Compound  Symmetry  Functional  Remark  Formation energy referenced to the Cm phases of Sc₃Ga₂AlN₆ and Sc₃B₂AlN₆ [meV per atom]
Sc3GaBAlN6  Cm  PBEsol  doubtful: the cell and its end members may not have kept one structure  15.01